Formula, Symmetry, System, Functional, Remark, Result
"hydroxylated α-Al2O3(0001), with 15.3 bridging OH per nm²", -, "loss peak (mostly the O-H stretch of OH bonded to two Al; the higher in wavenumber of 2 such) in the infrared difference spectrum (after less before, reacting groups only, field normal to the surface, 20 cm-1 line width) of the step O-H* + Ru(EtCp)2 → O-Ru(EtCp)* + EtCpH, 1.4 nm² cell", r2SCAN+rVV10, such values missed their lab check in r2SCAN+rVV10; the product may have lower forms, harmonic vibrational wavenumber ν̃ 3865 cm-1
Ge, -, "N_Ge-Oᵢ associate, at the measured lattice, charge -1, C1 symmetry, local vibrational mode: the 2nd highest of 4", r²SCAN, -, "ω_harm 663 cm-1; ω_harm (64-site cell, 1 k-point) 660 cm-1; harmonic LVM frequency with the defect's ¹⁶O replaced by ¹⁸O 662 cm-1; localised-mode wavenumber in the harmonic approximation for ¹⁵N rather than ¹⁴N on the defect's N site 643 cm-1"
amorphous InGaZnO₄ with 6.9 OH/nm², -, "band of the O-H stretch of hydrogen-bonded OH bonded to two Zn (one mode per cell) at the reacting site after the step O-SiH2(NEt2)* + H2O → O-SiH2(OH)* + HNEt2 (earlier: SiH2(NEt2)2 binds at O-H and loses NEt2 as HNEt2), 1.2 nm² cell", rev-vdW-DF2, "such values missed their lab check in r2SCAN+rVV10; one small patch, and a learned potential made the glass; the product may have lower forms", harmonic vibrational wavenumber ν̃ 3493 cm-1
hexagonal La2O3, P-3m1, "N on O's site next to a vacancy of La, charge +4, at a 4-fold site of O, C1 symmetry, local vibrational mode: the 4th highest of 6", r²SCAN, "its lab check passed, but had no case like this", ω_harm 792 cm-1; localised-mode wavenumber in the harmonic approximation for ¹⁵N rather than ¹⁴N on the defect's N site 771 cm-1
alpha-cristobalite SiO₂ (101) surface carrying 4.9 × 10¹⁴ single silanols/cm², -, "band of the bend of OH bonded to Al and Si (one mode per cell) at the reacting site before the step Al-O-H* + Hf(NMe2)4 → Al-O-Hf(NMe2)3* + HNMe2 (earlier: AlMe3 monomer binds at O-H and loses Me as CH4, then H2O replaces the grafted group's Me with OH, releasing CH4 (twice)), 1.6 nm² cell", r2SCAN+rVV10, such values missed their lab check in r2SCAN+rVV10, harmonic vibrational wavenumber ν̃ 1145 cm-1
GaN, -, "B_Ga-Beᵢ associate, charge +2, Cs symmetry, local vibrational mode: the highest of 13, mainly a stretch of N-B", PBEsol at r2SCAN's lattice, -, ω_harm 1117 cm-1
amorphous HfO₂ with 6.7 OH/nm², -, "band of the bend of OH bonded to two Hf (the 2nd highest in wavenumber of 3 such; one mode per cell) at the reacting site before the step O-H* + SiMe3(NMe2) → O-SiMe3* + HNMe2, 1.2 nm² cell", rev-vdW-DF2, "such values missed their lab check in r2SCAN+rVV10; one small patch, and a learned potential made the glass", harmonic vibrational wavenumber ν̃ 763 cm-1
bare Ir(111) surface, -, "band of the symmetric Ir-C stretch of CH bonded to two C and Ir (one mode per cell) at the reacting site before the step C5H5* + H* → CpH (earlier: CpH dissociates at a bond to H), 1.0 nm² cell", r2SCAN+rVV10, such values missed their lab check in r2SCAN+rVV10, harmonic vibrational wavenumber ν̃ 372 cm-1; harmonic frequency of the deuterated isotopologue (D replacing H) 368 cm-1
InP, -, "O_P-Sn_In associate, charge 0, C3v symmetry, local vibrational mode: the highest of 2, 2-fold degenerate", r²SCAN, -, "ω_harm 419 cm-1; ω_harm (64-site cell, 1 k-point) 422 cm-1; harmonic LVM frequency with the defect's ¹⁶O replaced by ¹⁸O 397 cm-1"
GaAs, -, "Nᵢ, charge -1, Cs symmetry, local vibrational mode: the 3rd highest of 3, mostly of atoms other than the defect's N", HSE06 at r2SCAN's lattice, may lie within the host's longitudinal optical band, "ω_harm (64-site cell, 1 k-point) 307 cm-1"
"ZrO₂(1̄11) (monoclinic, clean surface)", -, "band of the antisymmetric C-H stretch of CH3 bonded to N (the lower in wavenumber of 2 such; one mode per cell) at the reacting site after the step SiMe3(NMe2) → SiMe3* + NMe2*, 1.3 nm² cell", r2SCAN+rVV10, such values missed their lab check in r2SCAN+rVV10; the product may have lower forms, harmonic vibrational wavenumber ν̃ 2994 cm-1; Morse-estimated fundamental ν_01 2869 cm-1; harmonic frequency of the deuterated isotopologue (D replacing H) 2216 cm-1
bare Rh(111) surface, -, "band of the symmetric Rh-Si stretch of Si bonded to three Rh (one mode per cell) at the reacting site after the step SiH3* → SiH2* + H* (earlier: SiH4 dissociates at its bond to H), 1.0 nm² cell", rev-vdW-DF2, "such values missed their lab check in r2SCAN+rVV10; two H had left the Si atom beforehand, which the equation doesn't show; the product may have lower forms", harmonic vibrational wavenumber ν̃ 375 cm-1
bare Mo(110) surface, -, "band of the up-and-down vibration of H bonded to three Mo (mixed with the in-plane vibration of H bonded to three Mo; the higher in wavenumber of 2 such; one mode per cell) at the reacting site before the step SiH2* → SiH* + H* (earlier: SiH4 dissociates at its bond to H, then the fragment gives H to the face), 1.1 nm² cell", r2SCAN+rVV10, such values missed their lab check in r2SCAN+rVV10, harmonic vibrational wavenumber ν̃ 1187 cm-1; harmonic frequency of the deuterated isotopologue (D replacing H) 843 cm-1
otherwise H-covered Si(001)-2×1, -, "band of the Ge-H stretch of GeH bonded to Ge and two Si (one mode per cell) at the reacting site after the step Ge2H6(g) → Ge2H5* + H* (at the two atoms of one dimer (bare Ge and bare Ge)), 2.4 nm² cell", rev-vdW-DF2, the product may have lower forms, harmonic vibrational wavenumber ν̃ 1976 cm-1
β-Si₃N₄(0001) surface terminated with 6.0 NH₂ and 6.0 NH per nm², -, "band of the symmetric N-C stretch of CH3 bonded to N (2 modes per cell) at the reacting site before the step N-Hf(NH2)(NMe2)2* + NH3 → N-Hf(NH2)2(NMe2)* + HNMe2 (earlier: Hf(NMe2)4 binds at N-H and loses NMe2 as HNMe2, then NH3 replaces the grafted group's NMe2 with NH2, releasing HNMe2), 1.5 nm² cell", GGA-PBEsol, such values missed their lab check in r2SCAN+rVV10, intensity-weighted mean harmonic frequency 975 cm-1
ZnSe, -, "Li_Zn, charge -1, Td symmetry, local vibrational mode: the only one, 3-fold degenerate", r²SCAN, -, "ω_harm 382 cm-1; ω_harm (64-site cell, 1 k-point) 400 cm-1; ω_harm (⁶Li substituted for ⁷Li at the defect Li) 411 cm-1"